Sr2CaO3 [P-3m1], N substituting for O (next to 3 Ca and 3 Sr), under -2.4% of biaxial strain in the (0001) plane ({111} on the underlying cubic axes), 1 in 12 | DFT-PBE (remark: doubtful) | total magnetization of the cell: 0.999 Bohr magnetons | largest single-site spin moment (m_max): 0.514 Bohr magnetons
monoclinic Cd3SSe2 [Cm], Va_{Cd}^{0} (site 5 of 6), cell size N_atoms = 24 | SCAN (remark: doubtful: the moment doesn't fit the electron count, so bands are partly filled on this k-mesh) | total magnetization of the cell: 1.569 Bohr magnetons | largest single-site spin moment (m_max): 0.219 Bohr magnetons